RuPt3Ni2 [P3m1, #156], lattice parameters set to RuCo3Ni2 values by vdW-DF-cx → magnetic moment per atom 0.22 μ_B/atom
Zn2Co2N [P4/mmm] by HSE03 → magnetic moment per atom 0.41 μ_B/atom